Calculated properties

α-AlF3(01-12) at its fivefold site, reaction Al* + 3 F* + Hdmae(g) → Al vacancy + AlF2(dmae)(g) + HF(g) (dmae = 2-dimethylaminoethoxide) at a top Al atom (originally bonded to 5 F), 1.92 nm² cell / r²SCAN+rVV10 (remark: this method missed its lab check on which materials etch) / overall energy of reaction per atom etched 4.78 eV
amorphous oxide of Ga and Zn in the atomic ratio 2:1, Ga atom (bonded to 4 O; 2.40 Å from the defect) at interstitial H (charge +1; as a hydroxyl; nearest metals Ga at 2.4 Å, Ga at 2.4 Å, Ga at 2.6 Å, Ga at 2.9 Å and Ga at 2.9 Å) / r2SCAN meta-GGA (remark: such values missed their lab check; a learned potential made the glass; includes a lasting rearrangement of the glass) / ⁷¹Ga C_Q -24.7 MHz / quadrupole asymmetry parameter η 0.42
hydroxylated anatase TiO2(001), with 4.7 terminal OH per nm², C atom (in C8H24N4Ta; bonded to 3 H and N; one of 8 alike) of the adsorbed product of the step O-H* + Ta(NMe2)5 → O-Ta(NMe2)4* + HNMe2, coverage 0.78 per nm² / r²SCAN ΔSCF on r²SCAN+rVV10 geometries (remark: its lab check passed, but had no case like this; the real surface's full reconstruction is left out; the product may have lower forms) / C 1s core-level binding energy (CLBE, from the surface's pre-adsorption vacuum level, aligned to one measured peak) 291.26 eV
amorphous In-Ga-Zn oxide (In:Ga:Zn = 1:3:2), O atom (bonded to 1 In and 2 Ga; 2.76 Å from the defect) at an O vacancy (charge 0; the missing O was bonded to 3 Ga; nearest metals Ga at 1.6 Å, Ga at 2.5 Å, Zn at 2.6 Å, Ga at 2.6 Å and Ga at 3.3 Å) / r2SCAN meta-GGA (remark: not checked against measurements; a learned potential made the glass; with the core hole its sign may differ) / O 1s BE shift (initial state only) vs. mean O BE of the defect-free film 0.12 eV / O 1s binding energy shift without final-state effects, relative to the same atom in the absence of the defect -0.34 eV
gaseous SO3, name: sulfur trioxide / G0W0@ωB97X-D3(BJ)//ωB97X-D3(BJ) / binding energy of occupied level 1 counted down from the HOMO, degenerate levels counted once 13.0 eV / binding energy of occupied level 2 counted down from the HOMO, degenerate levels counted once 14.4 eV / binding energy of occupied level 3 counted down from the HOMO, degenerate levels counted once 15.3 eV / binding energy of occupied level 4 counted down from the HOMO, degenerate levels counted once 18.2 eV / binding energy of occupied level 5 counted down from the HOMO, degenerate levels counted once 18.8 eV
the reaction W(C2H5)Cl4* + H* → WCl4* + C2H6* on W(110) / RPBE//rev-vdW-DF2 (remark: only an estimate, as no saddle converged) / activation barrier from reactants adsorbed at infinite separation 1.43 eV
transition state for the gas-phase protolysis reaction PtF$_6$ + CH$_3$CH$_2$OH → Pt(CH$_3$CH$_2$O)F$_5$ + HF, step 1 of the 2-step triplet mechanism / ωB97X-D3(BJ) / Pt-F bond length (bond that breaks during the reaction) 2.13 Å / MBO of the Pt–F bond that breaks in the reaction 0.31 / H-O bond length (bond that breaks during the reaction) 3.34 Å / MBO of the H–O bond that breaks in the reaction 0.00 / Pt–O distance (bond formed in the reaction) 3.65 Å / Mayer bond order of the Pt–O bond formed in the reaction 0.03
amorphous In-Ga-Zn oxide (In:Ga:Zn = 2:1:2), O atom (bonded to 2 In, 1 Ga and 1 Zn; to 3 In and 1 Ga without the defect; 3.30 Å from the defect) at an O vacancy with one H 3.2 Å away (charge -1; as H on metal; the missing O was bonded to 1 In, 1 Ga and 2 Zn; the metals nearest to the vacant site are Ga at 1.5 Å, In at 1.9 Å, Zn at 2.2 Å, In at 3.0 Å and In at 3.6 Å) / r2SCAN meta-GGA (remark: such values missed their lab check; a learned potential made the glass; metals trap two of the electrons, and in HSE06 such forms are almost never as stable as charge +1) / nuclear quadrupole coupling constant C_Q of ¹⁷O 3.80 MHz / quadrupole asymmetry parameter η 0.44